Cl/Si(100)-(2×1) (1 Cl per dimer atom, then Cl → F at 0.8 nm⁻²), recoil ejection of SiF from the surface, single 8.288 eV recoil event, entire SiF fragment knocked perpendicularly away from the surface, initially held by 3 Si–Si bonds with its Si atom 1.95 Å lower than the highest atom, lateral cell area 1.18 nm², 0 K by r2SCAN molecular dynamics -> normal component of the SiF kinetic energy after 105.31 fs 1.13 eV, normal component of the SiF kinetic energy after 128.18 fs 0.94 eV
α-cristobalite SiO2(101) with 4.9 single silanols per nm², then modified (added HF: 0.6 per nm²), recoil ejection of SiF from the surface, kick along the outward normal to the group SiF as a whole, which has 3 Si-O bonds to the surface and whose Si lies 3.13 Å below the highest atom, 1.63 nm² cell at 0 K, one trajectory after a recoil of 27.94 eV by r2SCAN molecular dynamics -> normal component of the SiF kinetic energy after 52.11 fs 4.66 eV, normal component of the SiF kinetic energy after 64.11 fs 3.46 eV, normal component of the SiF kinetic energy after 79.04 fs 2.68 eV, normal component of the SiF kinetic energy after 93.93 fs 2.20 eV, normal component of the SiF kinetic energy after 111.93 fs 1.91 eV